Simulation summary

formula	symmetry	method	bulk modulus B0 [GPa]
ordered Hf0.5Zr1.5Ga	Fmm2	MACE-MPA-0 (machine-learned potential)	99